Calculated properties

Crystal, Space group, System, Method, Remark, Surface energy per unit area [J/m^2]
Ta5W4Al, P4/mmm, "(110) surface, 9.2 Å film", EAM (force field), -, 2.0
Nb₄VIr₅, "P4/mmm, No. 123", "(110) facet, film 8.0 angstroms in thickness", DFT-LDA, doubtful: it includes the strain energy of another functional's geometry, 3.5
TiPtCuAl, F-43m, "(110) surface, 10.8 Å film", hybrid DFT (HSE06), doubtful: it includes the strain energy of another functional's geometry, 1.9
NaSnF₂Br, "P2₁/m, No. 11", "(010) facet, film 8.1 angstroms in thickness", DFT-LDA, doubtful: it includes the strain energy of another functional's geometry, 0.3
SrAuIn, Pnma, "(100) surface, 7.7 Å film", HSE12s, doubtful: it includes the strain energy of another functional's geometry, 0.8
Rb₂Ni₃S₄, "Fmmm, No. 69", "(110) facet, film 5.0 angstroms in thickness", WC, doubtful: it includes the strain energy of another functional's geometry, 0.9
Ti₆Sn₂O, "Fm3̄m, No. 225", "(111) facet, film 19.1 angstroms in thickness", BEEF-vdW, doubtful: it includes the strain energy of another functional's geometry, 1.6
Li₂BaSrSb₂, "P3̄m1, No. 164", "(112̄0) facet, film 4.8 angstroms in thickness", hybrid DFT (HSE06), -, 0.6
Ru₅Pt₂, "Immm, No. 71", "(010) facet, film 7.6 angstroms in thickness", hybrid DFT (HSE06), doubtful: it includes the strain energy of another functional's geometry, 2.9
Mo₂CoB₂, "Immm, No. 71", "(100) facet, film 11.0 angstroms in thickness", MS-PBEl, doubtful: it includes the strain energy of another functional's geometry, 4.1
Ba2GeNAs, P21/m, "(010) surface, 8.4 Å film", DFT (PBEsol), -, 0.5
AuCu₃, "I4/mmm, No. 139", "(100) facet, film 3.7 angstroms in thickness", PET-MAD-S 1.6 (machine-learned potential), -, 1.6
Cd₂SnSiP₄, "I4̄, No. 82", "(100) facet, film 5.8 angstroms in thickness", DFT (r2SCAN), -, 0.8
TlCO₂H, "Pnna, No. 52", "(001) facet, film 8.7 angstroms in thickness", WC, doubtful: it includes the strain energy of another functional's geometry, 0.2
β-cristobalite-type GeO₂, "I4̄2d, No. 122", "(110) facet, film 5.4 angstroms in thickness", SevenNet-0 (machine-learned potential), -, 1.3
Pd3In, P63/mmc, "(0001) surface, 15.9 Å film", rev-vdW-DF2, doubtful: it includes the strain energy of another functional's geometry, 1.4
CsZnAs, "P6̄m2, No. 187", "(112̄0) facet, film 10.6 angstroms in thickness", DFT (PBEsol), -, 0.4
YNiAl₂, "Cmmm, No. 65", "(100) facet, film 4.2 angstroms in thickness", DFT (r2SCAN), -, 1.6
FeNi5, Cmmm, "(010) surface, 5.2 Å film", DFT-LDA, doubtful: it includes the strain energy of another functional's geometry, 3.2
Nb₂Ni, "I4/mcm, No. 140", "(100) facet, film 6.2 angstroms in thickness", DFT (r2SCAN), -, 2.7
YSc2Pd3, P4/mmm, "(110) surface, 7.1 Å film", r2SCAN+D3(BJ), -, 1.5
KLiS, "P6₃/mmc, No. 194", "(112̄0) facet, film 8.3 angstroms in thickness", DFT (r2SCAN), -, 0.5
ordered Hf₁.₅Zr₀.₅Rh, "P4/mmm, No. 123", "(110) facet, film 4.6 angstroms in thickness", PET-OMAD-S (machine-learned potential), -, 1.5
Hf₆Al₂N, "Fm3̄m, No. 225", "(111) facet, film 20.1 angstroms in thickness", r2SCAN+SOC, doubtful: it includes the strain energy of another functional's geometry, 2.0